First-principles data

We ran r2SCAN meta-GGA on Ca2CuSn6 (Amm2, orthorhombic) and found that its interband ε_2 at 3 eV is 12 and its interband ε_2 at 5 eV is 6.4. When CaPtSn (Pnma, orthorhombic) is calculated with r2SCAN meta-GGA, the plasma energy ħω_p is 3.87 eV, the root-mean-square Fermi velocity is 5.95 ×10⁵ m/s, the ρ_0λ product is 20.9 ×10⁻¹⁶ Ω m², the minimum unscreened plasma frequency is 3.09 eV, the maximum plasma frequency is 4.36 eV and the resistivity scaling figure of merit ρλ for the best axis is 16.8 ×10⁻¹⁶ Ω m². We ran r2SCAN meta-GGA on the 119Sn Mössbauer spectrum of Ni6Cu5Sn (Cmmm, orthorhombic) and found that its δ(Sn) relative to CaSnO3 or SnO2 is 1.39 mm/s, its Mössbauer quadrupole splitting of tin is 0.51 mm/s, its electric field gradient (EFG) V_zz at tin nuclei is -6.12 ×10²¹ V/m² and its EFG asymmetry parameter η at the Sn site is 0.10. We ran r2SCAN meta-GGA on Sc4MgAgAl2 (R-3m) and found that its spectral reflectance R(λ) at 450 nm is 50 %, its spectral reflectance R(λ) at 550 nm is 55 %, its spectral reflectance R(λ) at 633 nm is 55 % and its spectral reflectance R(λ) at 650 nm is 55 %.